Computed values

crystal  symmetry  theory  remark  result
(010)-oriented CdCu₂S₃SeSn surface  Cm, monoclinic  r2SCAN  -  specific surface energy 0.58 J/m2
HgSbP  P3m1  r²SCAN+D4  -  density 6.62 g/cm³; decomposition energy (negative if stable) 131 meV per atom
(110)-oriented CuNbSi surface  P4/nmm, tetragonal  r2SCAN  -  specific surface energy 2.12 J/m2
ordered Mg₀.₇₅Zn₀.₂₅S  P4̄3m, cubic  r²SCAN, averaged at 300 K, over all directions  -  ⟨mh*⟩ 1.37 m0
Ag₃STe  P1̄, triclinic  r2SCAN  -  density 6.98 g/cm³; decomposition energy (negative if stable) 59 meV per atom; cohesion energy 2.81 eV per atom; density of states at the Fermi energy 0.25 per eV per atom
(111)-oriented CrGa₂ surface  P4/mmm, tetragonal  r2SCAN  -  WF 4.43 eV
NiPtSn₄  P4/mmm, tetragonal  r2SCAN  -  ΔHf -0.27 eV per atom
SmPdIn  P-62m  r2SCAN  4f levels left out  computed band gap Eg 0.00 eV